crystal, space group, theory, result
tetragonal Ba2Pt3AuZn4, "P-4m2, No. 115", r2SCAN, EFG Vzz (Au) 28.6 ×10²¹ V/m²; asymmetry parameter of the electric field gradient at Au 0.00
tetragonal Ag2Au4Sb, "I4/mmm, No. 139", r2SCAN, EFG Vzz (Ag) -0.67 ×10²¹ V/m²; EFG Vzz (Au) 6.31 ×10²¹ V/m²; asymmetry parameter of the electric field gradient at Au 0.64; magnitude of CQ(Au) 83.4 MHz; frequency of the uppermost Au NQR line 44.5 MHz